[r2SCAN] FeMoSi2, (001) film, about 9 Å thick, orientation given in the ordered crystal's axes, with tantalum in place of the outermost molybdenum: density of states within about 0.2 eV of the Fermi level = 0.570 states/eV per atom, spin polarisation near the Fermi level = -16.14 %, largest spin moment on one atom = 2.218 μB
[HSE06@PBE] Hg2SO4 (space group P2/c), neutral sulfur vacancy, 28-atom host supercell (remark: doubtful): calculated widest gap near the Fermi level = 2.040 eV
[PBEsol] ZrPt (001) surface (space group Cmcm), d_slab = 12.8 Å: mean distance to the nearest neighbour = 2.706 Å, distance between the film's outermost nuclei = 10.52 Å, shortest distance between two atoms = 2.676 Å
[rev-vdW-DF2] Cd2SbAuTe5 (space group P3m1), neutral tellurium antisite on the gold site, 36-atom host supercell: density of states within about 0.4 eV of the Fermi level = 0.417 states/eV per atom
[r2SCAN+D3(BJ)-ATM] MoN (space group P63/mmc): density of states within about 0.2 eV of the Fermi level = 0.359 states/eV per atom
[PBE] In3Sn (space group Cmmm) (remark: doubtful): density of states within about 0.4 eV of the Fermi level = 0.466 states/eV per atom
[PBEsol] SnPbSi4Ge6 (space group Cm): lattice constant a = 7.052 Å, lattice constant b = 12.16 Å, lattice constant c = 7.053 Å, density = 5.101 g/cm³, mean distance to the nearest neighbour = 2.435 Å, β of the conventional cell = 109.9 °
[PBEsol] CdZn3S3Se (space group R3m): calculated widest gap near the Fermi level = 1.428 eV, calculated gap between filled and empty levels = 1.428 eV
[PBEsol] SnSi7 (space group Pmm2): volume = 21.6 Å³ per atom
[PBEsol] antifluorite Li2Se (111) surface, d_slab = 6.9 Å: calculated smallest direct gap = 3.183 eV
[HSE06@PBE] Sr4As2O (space group I4/mmm): calculated smallest direct gap = 1.995 eV
[LDA] Pt3NiSi4 (010) surface (space group P21/m), d_slab = 8.8 Å: work function = 4.99 eV
[LDA] Fe3Co (010) surface (space group Cmmm), d_slab = 6.0 Å (remark: doubtful: it includes the strain energy of another functional's geometry): surface energy = 2.92 J/m²
[PBE] AgRu (space group P-6m2), (11-20) surface, 5.4 Å film: work function = 4.52 eV
[r2SCAN] W2S3Se (space group P-6m2), Ta substituting for W (site 3 of 3), 25% Ta (remark: doubtful: the moment doesn't fit the electron count, so bands are partly filled on this k-mesh): net spin moment of the cell = 0.531 μB, largest spin moment on one atom = 0.307 μB
[r2SCAN] Au (111) surface, d_slab = 21.2 Å: density of states within about 0.2 eV of the Fermi level = 0.279 states/eV per atom
[PBE] Al2AsP (space group P-4m2), germanium-for-phosphorus substitution, sublattice concentration 1/8 (remark: doubtful: it includes the strain energy of another functional's geometry): substitution energy = 2.23 eV
[LDA] Ta2AsP (010) surface (space group Imm2), d_slab = 5.1 Å: work function = 4.76 eV
[SevenNet-0 (machine-learned potential)] Sr4PtAu3As4 (space group P63/mmc), neutral oxygen in an interstitial position, 24-atom supercell, elemental reference states: formation energy = -2.08 eV
[PBEsol] Mo2S2SeTe, iron-for-molybdenum substitution (next to 3 S, 2 Se and 1 Te) in a sheet, 12.5% Fe-doped: net spin moment of the cell = 2 μB, largest spin moment on one atom = 1.183 μB
[LDA] FeTe2, (010) film, ca. 9 Å thick, outermost tellurium exchanged for selenium: work function = 5.05 eV
[SevenNet-l3i5 (machine-learned potential)] TaNbAsP (space group Imm2): shear modulus (Hill average) = 91.47 GPa, Young's modulus (Hill average) = 236.4 GPa, Poisson's ratio (Hill average) = 0.292, longitudinal speed of sound in a polycrystal = 5.795 km/s, transverse speed of sound in a polycrystal = 3.141 km/s, elastic Debye temperature = 405.8 K
[PBE] MgCd2ZnTe4 (space group P1), neutral cadmium antisite on the zinc site, 32-atom supercell, elemental reference states: formation energy = -0.06 eV
[PW91] PbCdSe2 (11-20) surface (space group R-3m), d_slab = 8.3 Å (remark: doubtful: it includes the strain energy of another functional's geometry): surface energy = 0.21 J/m²